Formula	Symmetry	Theory	Remark	ΔEf [eV/atom]
Ca4CdAs	P4/mmm	r2SCAN+D3(BJ)	-	-0.63
Sc3Pb	P63/mmc	hybrid DFT (HSE06)	-	-0.33
Hf4ZrRh	P4/mmm	AM05	doubtful: it includes the strain energy of another functional's geometry	-0.27
SrLa2S2H4	I4/mmm	r2SCAN+D3(BJ)-ATM	-	-1.47